Simulation summary

crystal; system; functional; remark; result
gaseous Al(O)Me; name: methyloxoaluminium; binary-encounter-Bethe (BEB) theory on Hartree-Fock orbitals with an ωB97M-V threshold; not checked against measurements; "peak total electron-impact ionization cross section 7.87 Å²; electron energy at the peak of the ionization cross section 72 eV"
gaseous Si(NHtBu)2; name: bis(tert-butylamido)silicon; binary-encounter-Bethe (BEB) theory on Hartree-Fock orbitals with an ωB97M-V threshold; not checked against measurements; "peak total electron-impact ionization cross section 28.7 Å²; electron energy at the peak of the ionization cross section 74 eV"
gaseous CoCl2(PMe3); name: dichloro(trimethylphosphine)cobalt; binary-encounter-Bethe (BEB) theory on Hartree-Fock orbitals with an ωB97M-V threshold; "not checked against measurements; its ionization threshold is unsure; Hartree-Fock's electronic state may differ from DFT's"; "peak total electron-impact ionization cross section 20.4 Å²; electron energy at the peak of the ionization cross section 74 eV"
gaseous ReO(OMe); name: methoxooxorhenium; binary-encounter-Bethe (BEB) theory on Hartree-Fock orbitals with an ωB97M-V threshold; "not checked against measurements; Hartree-Fock's electronic state may differ from DFT's"; "peak total electron-impact ionization cross section 10.3 Å²; electron energy at the peak of the ionization cross section 84 eV"
gaseous AsO2I; name: iododioxoarsenic; binary-encounter-Bethe (BEB) theory on Hartree-Fock orbitals with an ωB97M-V threshold; not checked against measurements; "peak total electron-impact ionization cross section 9.62 Å²; electron energy at the peak of the ionization cross section 76 eV"
gaseous CuEt; name: ethylcopper; binary-encounter-Bethe (BEB) theory on Hartree-Fock orbitals with an ωB97M-V threshold; "not checked against measurements; Hartree-Fock's electronic state may differ from DFT's"; "peak total electron-impact ionization cross section 8.73 Å²; electron energy at the peak of the ionization cross section 89 eV"
gaseous In(dmp); name: (3-dimethylaminopropyl)indium; binary-encounter-Bethe (BEB) theory on Hartree-Fock orbitals with an ωB97M-V threshold; not checked against measurements; "peak total electron-impact ionization cross section 20.0 Å²; electron energy at the peak of the ionization cross section 72 eV"
gaseous Ir(C2H4)(CO); name: carbonyl(ethylene)iridium; binary-encounter-Bethe (BEB) theory on Hartree-Fock orbitals with an ωB97M-V threshold; "not checked against measurements; Hartree-Fock's electronic state may differ from DFT's"; "peak total electron-impact ionization cross section 14.1 Å²; electron energy at the peak of the ionization cross section 76 eV"
gaseous SnF3; name: tin trifluoride; binary-encounter-Bethe (BEB) theory on Hartree-Fock orbitals with an ωB97M-V threshold; -; peak total electron-impact ionization cross section 5.70 Å²
gaseous V(NH2)4; name: tetraamidovanadium; binary-encounter-Bethe (BEB) theory on Hartree-Fock orbitals with an ωB97M-V threshold; "not checked against measurements; its ionization threshold is unsure; Hartree-Fock's electronic state may differ from DFT's"; "peak total electron-impact ionization cross section 14.3 Å²; electron energy at the peak of the ionization cross section 78 eV"
gaseous Zn(NHMe); name: (methylamido)zinc; binary-encounter-Bethe (BEB) theory on Hartree-Fock orbitals with an ωB97M-V threshold; "not checked against measurements; its ionization threshold is unsure"; "peak total electron-impact ionization cross section 8.50 Å²; electron energy at the peak of the ionization cross section 76 eV"
gaseous CH2=CF; name: 1-fluorovinyl radical; binary-encounter-Bethe (BEB) theory on Hartree-Fock orbitals with an ωB97M-V threshold; its ionization threshold is unsure; peak total electron-impact ionization cross section 4.97 Å²
gaseous SnMe3(OCH2CF3); name: trimethyl(2,2,2-trifluoroethoxo)tin; binary-encounter-Bethe (BEB) theory on Hartree-Fock orbitals with an ωB97M-V threshold; not checked against measurements; "peak total electron-impact ionization cross section 19.6 Å²; electron energy at the peak of the ionization cross section 86 eV"
gaseous MoSCl3; name: trichlorosulfidomolybdenum; binary-encounter-Bethe (BEB) theory on Hartree-Fock orbitals with an ωB97M-V threshold; "not checked against measurements; Hartree-Fock's electronic state may differ from DFT's"; "peak total electron-impact ionization cross section 15.9 Å²; electron energy at the peak of the ionization cross section 72 eV"
gaseous SbI2; name: antimony diiodide; binary-encounter-Bethe (BEB) theory on Hartree-Fock orbitals with an ωB97M-V threshold; not checked against measurements; "peak total electron-impact ionization cross section 15.3 Å²; electron energy at the peak of the ionization cross section 52 eV"
gaseous In(tBu)3; name: tris(tert-butyl)indium; binary-encounter-Bethe (BEB) theory on Hartree-Fock orbitals with an ωB97M-V threshold; not checked against measurements; "peak total electron-impact ionization cross section 36.8 Å²; electron energy at the peak of the ionization cross section 74 eV"
gaseous Al(OiPr)3; name: triisopropoxoaluminium; binary-encounter-Bethe (BEB) theory on Hartree-Fock orbitals with an ωB97M-V threshold; not checked against measurements; "peak total electron-impact ionization cross section 30.3 Å²; electron energy at the peak of the ionization cross section 80 eV"
gaseous SiMe2(OH)2; name: dihydroxydimethylsilane; binary-encounter-Bethe (BEB) theory on Hartree-Fock orbitals with an ωB97M-V threshold; not checked against measurements; "peak total electron-impact ionization cross section 11.8 Å²; electron energy at the peak of the ionization cross section 82 eV"
gaseous SbHBr2; name: dibromohydridoantimony; binary-encounter-Bethe (BEB) theory on Hartree-Fock orbitals with an ωB97M-V threshold; not checked against measurements; "peak total electron-impact ionization cross section 12.7 Å²; electron energy at the peak of the ionization cross section 59 eV"
gaseous GaMe(OMe)2; name: dimethoxo(methyl)gallium; binary-encounter-Bethe (BEB) theory on Hartree-Fock orbitals with an ωB97M-V threshold; not checked against measurements; "peak total electron-impact ionization cross section 14.2 Å²; electron energy at the peak of the ionization cross section 84 eV"
gaseous SnH2Br2; name: dibromodihydridotin; binary-encounter-Bethe (BEB) theory on Hartree-Fock orbitals with an ωB97M-V threshold; not checked against measurements; "peak total electron-impact ionization cross section 12.5 Å²; electron energy at the peak of the ionization cross section 60 eV"
gaseous NiF(dmamp); name: (1-dimethylamino-2-methyl-2-propoxo)fluoronickel; binary-encounter-Bethe (BEB) theory on Hartree-Fock orbitals with an ωB97M-V threshold; "not checked against measurements; its ionization threshold is unsure; Hartree-Fock's electronic state may differ from DFT's"; "peak total electron-impact ionization cross section 21.1 Å²; electron energy at the peak of the ionization cross section 91 eV"
gaseous TiCp(OMe); name: (cyclopentadienyl)(methoxo)titanium; binary-encounter-Bethe (BEB) theory on Hartree-Fock orbitals with an ωB97M-V threshold; "not checked against measurements; Hartree-Fock's electronic state may differ from DFT's"; "peak total electron-impact ionization cross section 19.0 Å²; electron energy at the peak of the ionization cross section 76 eV"
gaseous Se(NH2)2; name: diamidoselenium; binary-encounter-Bethe (BEB) theory on Hartree-Fock orbitals with an ωB97M-V threshold; not checked against measurements; "peak total electron-impact ionization cross section 9.12 Å²; electron energy at the peak of the ionization cross section 70 eV"